Task: estimate the r²SCAN+D3(BJ)-ATM result for a neutral Ga interstitial (Gaᵢ) in tetragonal InGa₂Al₃P₆ (P4̄m2, tetragonal) (24-atom supercell, elemental reference states).
Answer: defect formation energy 3.47 eV

Task: estimate the PBEsol result for substitutional Cd on the Mg site (CdMg) in tetragonal MgLa₂Ir₃Ge₄ (P4̄m2, tetragonal) (site fraction 1/4).
Answer: density of states within about 0.4 eV of the Fermi energy 0.593 states/eV per atom

Task: estimate the PBEsol+DMFT result for tetragonal TiAu₂Ga (P4/mmm, tetragonal).
Answer: calculated electronic band gap 0.00 eV

Q: What does PBEsol give for a sheet of BiSb₃S₃Te₃?
A: The CBM depth below vacuum is 4.62 eV.

Task: estimate the HSE06 result for substitutional Cu on the Pd site (CuPd) in CuPt-type PdAg (site fraction 1/16).
Answer: substitutional energy 0.05 eV

Q: What does HSE12s give for substitutional Li on the Cu site (LiCu) (site 1 of 2) in orthorhombic Ba₂YCu₄O₈ (Y-124) (Cmmm, orthorhombic) (doped with 12.5% lithium)?
A: The density of states within about 0.4 eV of the Fermi energy is 0.129 states/eV per atom.

Task: estimate the LDA result for tetragonal ordered In₀.₁₂₅Ga₀.₈₇₅ (I4/mmm, tetragonal) (remark: doubtful: it includes the strain energy of another functional's geometry).
Answer: mixing energy relative to In and Ga in the I4/mmm structure 25.03 meV per atom

Task: estimate the rVV10 result for a neutral Cl vacancy in AlSCl (P21/m) (48-atom cell) (remark: doubtful).
Answer: calculated maximum gap around the Fermi energy 1.594 eV